Simulation summary

At the PBEsol ΔSCF on r2SCAN+rVV10 geometries level, a surface Hf atom (bonded to 6 O, and to S of the adsorbate; 3.3 Å below the adsorbate-free surface's top heavy atom) beside intact adsorbed EtSH on amorphous HfO2 with a surface OH density of 6.7 nm⁻² (coverage 0.84 per nm²) (remark: its lab check passed, but had no case like this; one small patch, and a learned potential made the glass; its calibration, in a metal, may not carry over; less sure for a transition metal in a compound) shows a core-level Hf 4f7/2 binding energy (from the vacuum level of the adsorbate-free surface, calibrated to one measured line) of 20.38 eV.